Relaxed structures from a DFT study of the gas-phase protolysis Pt(CH2CHCH2)2 + HBr → Pt(CH2CHCH2)Br + CH3CHCH2

They can include metastable forms and fragments. Learned potentials proposed many of the starting structures.

A free molecule (1 Br, 3 C, 5 H and 1 Pt atoms, singlet), relaxed in ωB97X-D3(BJ):
10
pbc="F F F"
Pt -0.346 0.915 0.767
Br -1.327 2.624 2.065
C 0.309 0.469 -1.151
H 1.048 1.158 -1.573
H -0.585 0.313 -1.766
C 0.747 -0.544 -0.248
H 1.795 -0.643 0.052
C -0.315 -1.142 0.49
H -0.074 -1.738 1.376
H -1.253 -1.411 -0.01

The products' complex (1 Br, 6 C, 11 H and 1 Pt atoms, singlet), relaxed in ωB97X-D3(BJ):
19
pbc="F F F"
Pt -0.13 0.42 0.445
C -1.154 2.301 0.389
H -0.748 2.768 -0.515
H -1.131 2.918 1.291
C -2.104 1.258 0.282
H -2.768 1.024 1.121
C -1.906 0.313 -0.761
H -1.573 0.659 -1.747
H -2.516 -0.594 -0.769
C 2.38 -1.049 -0.596
H 3.01 -0.202 -0.29
H 3.015 -1.95 -0.646
C 1.27 -1.27 0.402
H 1.586 -1.394 1.443
C 0.004 -1.723 0.042
H -0.644 -2.214 0.774
H -0.227 -1.92 -1.01
Br 1.652 1.505 1.749
H 1.983 -0.85 -1.603
